Simulation summary

According to HSE06 hybrid DFT, a Ba-for-Nb substitution in ferroelectric LN has a distance from the Ba atom to its nearest neighbour, O (charge +3) of 2.54 Å, a displacement of the Ba atom from the lattice site (charge +3) of 0.36 Å, a distance from the Ba atom to its nearest neighbour, O (charge +1) of 2.39 Å, a displacement of the Ba atom from the lattice site (charge +1) of 0.42 Å, a distance from the Ba atom to its nearest neighbour, O (charge -1) of 2.41 Å and a displacement of the Ba atom from the lattice site (charge -1) of 0.57 Å.
At the DD-RSH-CAM level, a Ba-for-Ga substitution in alpha-gallia [R$\bar{3}$c, rhombohedral] (remark: this charge state isn't settled) shows a distance from the Ba atom to its nearest neighbour, O (charge +2) of 2.35 Å, a displacement of the Ba atom from the lattice site (charge +2) of 0.67 Å, a distance from the Ba atom to its nearest neighbour, O (charge +1) of 2.29 Å, a displacement of the Ba atom from the lattice site (charge +1) of 0.53 Å, a distance from the Ba atom to its nearest neighbour, O (charge 0) of 2.28 Å and a displacement of the Ba atom from the lattice site (charge 0) of 0.56 Å.